Computed values

Compound	Symmetry	Theory	Result
La3FeGaS7	P6_3	r²SCAN	elastic constant (C11) 100 GPa; elastic constant (C12) 44.0 GPa; elastic constant (C13) 47.6 GPa; elastic constant (C33) 66.0 GPa; elastic constant (C44) 33.4 GPa
Ca3In2As4	Pnnm	r2SCAN+rVV10	elastic constant (C11) 69.2 GPa; elastic constant (C12) 24.8 GPa; elastic constant (C13) 34.5 GPa; elastic constant (C22) 102 GPa; elastic constant (C23) 36.3 GPa; elastic constant (C33) 115 GPa